Calculated properties

At the MS-B86bl level, Na2Sb2SeS3 (C2/m) shows a hole mass (harmonic mean over directions) of 1.047 m_e.

At the PBEsol+U level, LaCu2BiO2Se2 (P4mm) (remark: doubtful: the gap is so narrow that the bands may be inverted) shows a hole mass (harmonic mean over directions) of 0.991 m_e.